LiSr₂Fe₂N₃ (lithium strontium iron nitride) (C2/c), (1 1 0) surface, outermost layer half a plane of N, subsurface LiSrFe, from the bulk band edges by DFT-HSE06 → ionization potential 2.87 eV